Boltzmann equation in PET-OMat, on a structure that the potential relaxed and DFT didn't gives Ti5Sn (space group Cmmm) (temperature: 300) (remark: without scattering by electrons or spins; metallic, and in good metals electrons carry most of the heat; the lattice part leaves out scattering by electrons, so may be too high) an average lattice thermal conductivity at 300 K from the Boltzmann transport equation with a machine-learned potential of 5.70 W m⁻¹ K⁻¹, a largest principal value of the lattice thermal conductivity tensor at 300 K (machine learning interatomic potential, phonon BTE) of 6.90 W m⁻¹ K⁻¹, a lowest directional lattice thermal conductivity at 300 K from the Boltzmann transport equation with a machine-learning interatomic potential of 3.49 W m⁻¹ K⁻¹, a κ_L anisotropy (max/min) at 300 K from the phonon BTE with an ML potential of 1.98, a mean phonon thermal conductivity κ_ph at 300 K for isotopically pure material (Boltzmann transport, machine-learned force field) of 5.82 W m⁻¹ K⁻¹ and a lattice contribution to the a-axis thermal conductivity at 300 K (MLFF + BTE) of 6.69 W m⁻¹ K⁻¹.
Boltzmann equation in PET-OMat, on a structure that the potential relaxed and DFT didn't predicts that β-Be3N2 (temperature: 300) has an average lattice thermal conductivity at 300 K from the Boltzmann transport equation with a machine-learned potential of 21.34 W m⁻¹ K⁻¹, a largest principal value of the lattice thermal conductivity tensor at 300 K (machine learning interatomic potential, phonon BTE) of 21.37 W m⁻¹ K⁻¹, a lowest directional lattice thermal conductivity at 300 K from the Boltzmann transport equation with a machine-learning interatomic potential of 21.32 W m⁻¹ K⁻¹, a κ_L anisotropy (max/min) at 300 K from the phonon BTE with an ML potential of 1.00, a mean phonon thermal conductivity κ_ph at 300 K for isotopically pure material (Boltzmann transport, machine-learned force field) of 21.50 W m⁻¹ K⁻¹ and an average phonon linewidth as a percentage of frequency at 300 K from a BTE calculation with a machine learning potential (MLP) of 2.40 %.